Computed values

| formula | system | method | remark | result |
|---|---|---|---|---|
| gaseous RuMeCl | name: chloro(methyl)ruthenium | G0W0@ωB97X-D3(BJ)//ωB97X-D3(BJ) | not checked against measurements; a ground state's spin is unsure | vertical ionization energy from occupied level 1 (counted from the HOMO, degenerate levels as one) 9.1 eV; vertical ionization energy from occupied level 2 (counted from the HOMO, degenerate levels as one) 9.5 eV; vertical ionization energy from occupied level 3 (counted from the HOMO, degenerate levels as one) 10.1 eV; vertical ionization energy from occupied level 4 (counted from the HOMO, degenerate levels as one) 10.4 eV; vertical ionization energy from occupied level 5 (counted from the HOMO, degenerate levels as one) 10.9 eV; vertical ionization energy from occupied level 6 (counted from the HOMO, degenerate levels as one) 11.2 eV |
| gaseous W(CO)2(PH3) | name: dicarbonyl(phosphine)tungsten | G0W0@ωB97X-D3(BJ)//ωB97X-D3(BJ) | not checked against measurements | vertical ionization energy from occupied level 1 (counted from the HOMO, degenerate levels as one) 7.1 eV; vertical ionization energy from occupied level 2 (counted from the HOMO, degenerate levels as one) 7.2 eV; vertical ionization energy from occupied level 3 (counted from the HOMO, degenerate levels as one) 7.5 eV; vertical ionization energy from occupied level 4 (counted from the HOMO, degenerate levels as one) 11.7 eV; vertical ionization energy from occupied level 5 (counted from the HOMO, degenerate levels as one) 13.4 eV; vertical ionization energy from occupied level 6 (counted from the HOMO, degenerate levels as one) 13.6 eV |
| gaseous Mg(OAc)2 | name: bis(acetato)magnesium | G0W0@ωB97X-D3(BJ)//ωB97X-D3(BJ) | - | vertical ionization energy from occupied level 1 (counted from the HOMO, degenerate levels as one) 11.4 eV |
| gaseous ZnCl | name: zinc monochloride | G0W0@ωB97X-D3(BJ)//ωB97X-D3(BJ) | not checked against measurements | vertical ionization energy from occupied level 1 (counted from the HOMO, degenerate levels as one) 8.9 eV; vertical ionization energy from occupied level 2 (counted from the HOMO, degenerate levels as one) 11.3 eV; vertical ionization energy from occupied level 3 (counted from the HOMO, degenerate levels as one) 12.5 eV; vertical ionization energy from occupied level 4 (counted from the HOMO, degenerate levels as one) 13.1 eV; vertical ionization energy from occupied level 5 (counted from the HOMO, degenerate levels as one) 18.2 eV; vertical ionization energy from occupied level 6 (counted from the HOMO, degenerate levels as one) 24.1 eV |